First-principles data

r2SCAN predicts that a (11-1)-oriented GdLi3I6 surface in C2/m, monoclinic has a surface formation energy of 0.11 J m-2.